When a Sn dopant on a Mg site (14-fold site) in AlMg5Pd (space group P4/mmm, no. 123) (1 in 20) is calculated with DFT-PBEsol, the density of electronic states g(E) within roughly 0.4 eV on either side of the Fermi level is 0.345 states/eV per atom.
When Sr substituting for K in KSnF3 (space group P21/m) (1 in 6) is calculated with DFT-HSE06, the substitution energy is -0.7 eV.
When the (0 1 0) Cd4S4SeZn surface (space group Imm2, no. 44) (6.1 Å film) is calculated with HSE03+SOC, the calculated electronic band gap is 2.2 eV.
When Bi2S2Te (space group R3m) is calculated with DFT (LDA), the electron effective mass m* is 0.21 m_0.
When a (010) film of Ru2Si (about 8 Å thick, with Co for the outermost Ru) is calculated with DFT-PBEsol, the vacuum work function is 4.8 eV.
We ran HSEsol on a neutral vacancy on the Nb sublattice in Al2C4NbTi5 (space group P3m1, no. 156) (48-atom cell) and found that its density of electronic states g(E) within roughly 0.4 eV on either side of the Fermi level is 0.255 states/eV per atom.
We ran r²SCAN+SOC on Hf4TiW (space group Amm2, no. 38) and found that its ΔEf is 0.1 eV per atom.
When Se3Sn (space group P21/m, no. 11) is calculated with rMS-RPBEl (remark: doubtful: it relaxed to a cell whose proportions differ from the given one's by over 8%), the mean atomic volume is 32 Å^3/atom.